GeS (P4/nmm, #129) by r2SCAN+rVV10 => linear pressure coefficient of E_g -192 meV/GPa, theoretical bandgap volume deformation potential α_V 4.82 eV, theoretical logarithmic volume derivative of the minimum direct bandgap 4.83 eV, B 25.1 GPa [lab value: GeS (alpha-SnS type, Pnma): bulk modulus 40.7 GPa]
Ra2Cu2CmNbO8 (P4/mmm, #123) by DFT (r2SCAN) => electron band mass 1.00 mₑ